DFT results

CaIn2O4 in P21/m, no. 11 by HSE06 -> harmonic mean of the directional hole effective masses 1.718 m₀, Voigt–Reuss–Hill shear modulus 41.97 GPa, Hill-averaged Young's modulus 111.1 GPa, largest normal-mode wavenumber at the simulation cell's Brillouin-zone center 589.4 1/cm, Hill-averaged Poisson ratio 0.324, polycrystalline longitudinal elastic wave velocity v_l 5.362 km/s
AlGa3PAsSb2 in Pm by HSE03 -> harmonic mean of the directional hole effective masses 0.134 m₀, alloy formation enthalpy from the Amm2 parent compounds Ga4PAsSb2 and Al4PAsSb2 2.013 meV atom⁻¹
SrNb2O6 in Pbam by mTASK (remark: doubtful) -> harmonic mean of the directional hole effective masses 1.706 m₀
Li2Al2Te3Se in C2 by r2SCAN -> harmonic mean of the directional hole effective masses 0.523 m₀, largest normal-mode wavenumber at the simulation cell's Brillouin-zone center 356.7 1/cm, alloy formation enthalpy from the I-42d parent compounds LiAlSe2 and LiAlTe2 9.076 meV atom⁻¹
Ga3AlN3P in R3m, no. 160 by PBEsol (remark: doubtful: the gap is so narrow that the bands may be inverted) -> harmonic mean of the directional hole effective masses 0.346 m₀
LiO4Cl in I-42m by OFR2 (remark: doubtful) -> harmonic mean of the directional hole effective masses 4.401 m₀
Na4IrO4 in C2/m, no. 12 by r2SCAN (remark: doubtful) -> harmonic mean of the directional hole effective masses 2.935 m₀
Ag2Bi2SeSF4 in Amm2, no. 38 by r2SCAN (remark: doubtful) -> harmonic mean of the directional hole effective masses 1.511 m₀
CdPO2Cl in P21/m by r2SCAN -> harmonic mean of the directional hole effective masses 1.291 m₀
BeCd2Zn3Te6 in P3m1, no. 156 by mTASK -> harmonic mean of the directional hole effective masses 0.387 m₀
IrPTe in P213, no. 198 by WC -> harmonic mean of the directional hole effective masses 0.353 m₀
In3Al2P4As in Imm2 by r2SCAN -> harmonic mean of the directional hole effective masses 0.255 m₀
RbAg2H2F in I4/mmm, no. 139 by PBEsol -> harmonic mean of the directional hole effective masses 0.155 m₀
Mg6TiO8 in Fm-3m, no. 225 by r2SCAN+rVV10 -> harmonic mean of the directional hole effective masses 1.953 m₀
SrHfF6 in R-3m, no. 166 by LDA (remark: doubtful) -> harmonic mean of the directional hole effective masses 2.843 m₀
Li8PoTe3 in Pm-3m, no. 221 by r2SCAN -> harmonic mean of the directional hole effective masses 0.470 m₀, largest normal-mode wavenumber at the simulation cell's Brillouin-zone center 396.7 1/cm, alloy formation enthalpy from the Fm-3m parent compounds Li2Po and Li2Te 1.633 meV atom⁻¹
BaZnPt2O6 in Amm2, no. 38 by TASK -> harmonic mean of the directional hole effective masses 3.729 m₀
InPCl6 in P312, no. 149 by vdW-DF-cx -> harmonic mean of the directional hole effective masses 1.740 m₀, Voigt–Reuss–Hill shear modulus 7.52 GPa, Hill-averaged Young's modulus 19.15 GPa, C11 42.35 GPa, C12 14.36 GPa
MgHgS2 in P3m1, no. 156 by v2-sregTM -> harmonic mean of the directional hole effective masses 0.342 m₀
In4GaAl3As8 in P-4m2 by TASK -> harmonic mean of the directional hole effective masses 0.200 m₀
YCuS2 in P-421m by HSE06 -> harmonic mean of the directional hole effective masses 0.829 m₀, Voigt–Reuss–Hill shear modulus 27.46 GPa, Hill-averaged Young's modulus 73.89 GPa, C11 103.3 GPa, C12 80.79 GPa, C13 60.28 GPa
Sr2OsO6 in P-3, no. 147 by PBEsol (remark: doubtful) -> harmonic mean of the directional hole effective masses 1.863 m₀
LiCu3TiS4 in P-43m, no. 215 by r2SCAN -> harmonic mean of the directional hole effective masses 0.775 m₀
YGaAlN3 in P63mc, no. 186 by PBEsol -> harmonic mean of the directional hole effective masses 1.176 m₀, Voigt–Reuss–Hill shear modulus 37.41 GPa, Hill-averaged Young's modulus 103.6 GPa, C11 235.9 GPa, C12 94.42 GPa